Task: estimate the HSE06 result for Ag_Si in 4H-silicon carbide (4H polytype, charge -1, spin 1, on the hexagonal site of Si, about C3v symmetry, nucleus: C with 4 Si at 1.88 to 1.89 Å, 2.91 Å from the atom with the most spin, mean of 3 alike).
Answer: smallest-magnitude principal value of the ¹³C hyperfine tensor 2.47 MHz, ¹³C hyperfine principal value A2 (intermediate in magnitude) 2.58 MHz, principal ¹³C hyperfine coupling constant of largest magnitude 5.80 MHz and part of the ¹³C hyperfine constant a_iso due to core-electron spin polarization -1.01 MHz

Task: estimate the HSE06 result for Fe on C's site in C (Fd-3m) (charge -1, spin 1/2, about C3v symmetry, nucleus: C with 4 C at 1.49 to 1.55 Å, 2.51 Å from the atom with the most spin, mean of 3 alike).
Answer: smallest-magnitude principal value of the ¹³C hyperfine tensor -11.8 MHz, ¹³C hyperfine principal value A2 (intermediate in magnitude) -13.2 MHz, principal ¹³C hyperfine coupling constant of largest magnitude -13.6 MHz and part of the ¹³C hyperfine constant a_iso due to core-electron spin polarization 1.65 MHz